HSE06+rVV10 on r2SCAN+rVV10 geometries gives one Cd atom on free-standing monolayer 1H-WSe2 with O in place of one Se of the upper face (where it lands from above, in a periodic sheet of 81 atoms) a HOMO energy relative to the vacuum level on the atom's side of -5.47 eV and a LUMO energy referenced to vacuum at the atom-bearing face of -3.61 eV.

r2SCAN+rVV10 predicts that one Na atom on free-standing monolayer 1H-MoSe2 with a vacancy of one Mo and all its six Se neighbours (where it lands, in a periodic sheet of 74 atoms) has a HOMO energy relative to the vacuum level on the atom's side of -5.30 eV and a LUMO energy referenced to vacuum at the atom-bearing face of -5.14 eV.

HSE06+rVV10 on r2SCAN+rVV10 geometries predicts that 1T-HfSe2 monolayer, free-standing, with adjacent upper-face and lower-face Se vacancies at minimum separation and one Sr atom (landing site, 46 atoms in the sheet supercell) has a HOMO energy relative to the vacuum level on the atom's side of -4.04 eV and a LUMO energy referenced to vacuum at the atom-bearing face of -3.76 eV.

HSE06+rVV10 on r2SCAN+rVV10 geometries gives 1T-PtSe2 monolayer, free-standing, with adjacent upper-face and lower-face Se vacancies at minimum separation and one Re atom (landing site, 46 atoms in the sheet supercell) a HOMO energy relative to the vacuum level on the atom's side of -5.63 eV and a LUMO energy referenced to vacuum at the atom-bearing face of -4.49 eV.

r2SCAN+rVV10 gives one Pb atom on substrate-free monolayer 1H-MoTe2 with an isolated O_Te point defect in the top Te sublayer (landing site when arriving from above, periodic 63-atom sheet) a HOMO energy relative to the vacuum level on the atom's side of -4.08 eV and a LUMO energy referenced to vacuum at the atom-bearing face of -3.72 eV.

HSE06+rVV10 on r2SCAN+rVV10 geometries predicts that Zn adatom on free-standing 1H-WSe2 monolayer with a WSe_6 vacancy, one W removed with all six nearest Se (landing site, 74 atoms in the sheet supercell) has a HOMO energy relative to the vacuum level on the atom's side of -5.53 eV and a LUMO energy referenced to vacuum at the atom-bearing face of -5.16 eV.

r2SCAN+rVV10 predicts that one Cs atom on free-standing monolayer 1T-HfSe2 with two Se vacancies, one in each face and as close as they can be (where it lands, in a periodic sheet of 46 atoms) (remark: the spin state depends on the k-mesh) has a HOMO energy relative to the vacuum level on the atom's side of -3.93 eV and a LUMO energy referenced to vacuum at the atom-bearing face of -3.81 eV.

HSE06+rVV10 on r2SCAN+rVV10 geometries gives a single Na atom on a free-standing 1H-MoS2 sheet one layer thick, with one S vacancy on its upper face, stretched 6% biaxially (landing site when arriving from above, periodic 80-atom sheet) a HOMO energy relative to the vacuum level on the atom's side of -5.67 eV and a LUMO energy referenced to vacuum at the atom-bearing face of -4.82 eV.